HSEsol run on NaCaCdSb in F-43m finished: calculated Eg = 0.27 eV
PBEsol run on ZnCd3STe3 in Cm, no. 8 (remark: doubtful) finished: low-frequency dielectric constant = 11.9
HSE06 run on B2 rhodium aluminide in Pm-3m, no. 221, uniaxial [110] strain of -2% (remark: without LO-TO splitting) finished: highest Γ-point phonon frequency = 309 cm⁻¹
PBEsol run on FePd2Cu in P4/mmm, no. 123, uniaxial [001] strain of -0.75% finished: cell volume per atom = 13.1 Å³/atom
PBEsol run on NiPt2Te6 in R-3, no. 148 finished: formation energy from the elements = -0.36 eV/atom
HSE06 run on BaZnLa2O5 in Immm, no. 71 finished: calculated lowest direct band-gap energy E_dir = 4.253 eV
PBEsol run on TiIrCoIn in F-43m, no. 216 finished: ΘD (elastic) = 319.4 K
PBEsol run on HfCo2Ga in Fm-3m, -3% uniaxial strain along [111], other dimensions held finished: density of states N(E) averaged over approximately EF ± 0.2 eV = 0.466 states/eV per atom, mean Fermi velocity ⟨vF⟩ = 3.303 10⁵ m/s, spin polarisation near the Fermi level = 49.84 %, highest spin magnetic moment among all atomic sites = 0.542 Bohr magnetons, strain energy = 13.32 meV/atom, uniaxial stress (tension positive) = -11.29 GPa
PET-OMat-S (machine-learned potential) run on B7N6P in R3m finished: formation energy from the elements = -0.92 eV/atom
MACE-MPA-0 (machine-learned potential) run on Ta4GeP3 in C2, no. 5 finished: cell volume per atom = 16.1 Å³/atom
r2SCANh run on Ga3AlP2As2 in Fmm2, no. 42 finished: calculated Eg = 2.05 eV
r²SCAN run on Ti2NP in P63/mmc finished: density of states N(E) averaged over approximately EF ± 0.2 eV = 0.254 states/eV per atom
PET-OMAD-S (machine-learned potential) run on KTlSeS in Ima2, no. 46 finished: vt (polycrystal) = 1.413 km s⁻¹, ΘD (elastic) = 156.4 K
r²SCAN run on Cs2Li4Br5Cl in I-42m, no. 121 finished: calculated Eg = 5.38 eV
r²SCAN run on Ba3Al2MoO9 in P-3m1 finished: lowest zone-centre optic mode frequency (negative when imaginary) = 82.38 cm⁻¹
PBEsol run on LiAuC2 in P-6m2, no. 187 finished: low-frequency dielectric constant = 8.4
PBEsol run on VWCN in Pmn21, on the lattice of NbWCN finished: density of states N(E) averaged over approximately EF ± 0.2 eV = 0.153 states/eV per atom
HISS run on Al5P3BiSb in R3m, no. 160 finished: cell volume per atom = 23.9 Å³/atom
PBEsol run on In5AlP6 in Pmm2, no. 25 finished: formation energy from the elements = -0.26 eV/atom
PBEsol run on Al3BAs4 in Pmm2, no. 25 finished: cell volume per atom = 20.4 Å³/atom
OFR2 run on RbBaBO3 in C2/m, no. 12 finished: CBM effective mass = 0.58 m_e
r²SCAN run on Sc3As2S in Immm, no. 71, -1% (100) biaxial strain finished: strain energy = 2.507 meV/atom, mean biaxial stress (tension positive) = -2.085 GPa
rVV10 run on Y2In2Se5S in Cm, -1.5% uniaxial strain along [001] finished: lowest zone-centre optic mode frequency (negative when imaginary) = 28.09 cm⁻¹
B3PW91 run on B4PAsSb2 in Pmm2, no. 25 finished: calculated Eg = 1.40 eV
PBEsol run on YScSb in P4/nmm finished: density of states N(E) averaged over approximately EF ± 0.2 eV = 0.867 states/eV per atom, isotropic shear modulus μ (Hill approximation) = 44.99 GPa, E_VRH = 112.8 GPa, elastic constant C11 = 118.8 GPa, elastic constant C12 = 61.09 GPa, elastic constant C13 = 42.27 GPa
r2SCAN+SOC run on TaRu5Si4 in P4/mmm, no. 123, -1.5% (110) biaxial strain finished: cell volume per atom = 12.8 Å³/atom
r²SCAN run on Hf4Nb4InSn in Cmmm, no. 65 finished: density of states N(E) averaged over approximately EF ± 0.2 eV = 0.799 states/eV per atom
HSE06 run on AuCuGa2O4 in P-6m2, no. 187, under an applied pressure of 4 GPa finished: calculated Eg = 1.51 eV
r²SCAN run on Y2AsBi in P4/nmm, no. 129 finished: ρ_calc = 5.947 g/cc, avg. NN distance rNN = 2.828 Å, lattice parameter a = 5.041 Å, c = 10.15 Å, As-site bond length averaged over the 5 nearest neighbours = 2.749 Å
HSE06 run on rhombohedral KNbO3 in R3m, +1.5% uniaxial strain along [1-100], other dimensions held finished: calculated lowest direct band-gap energy E_dir = 4.729 eV
LDA run on In7P2As5 in R3m (remark: doubtful: it includes the strain energy of another functional's geometry) finished: formation energy from the elements = -0.19 eV/atom
r²SCAN run on Pt4Ni6LiAu in I4/mmm (remark: doubtful) finished: elastic constant C44 = 112.6 GPa, VRH Poisson's ratio = 0.303, polycrystalline longitudinal sound velocity = 4.571 km s⁻¹, vt (polycrystal) = 2.429 km s⁻¹, ΘD (elastic) = 343.8 K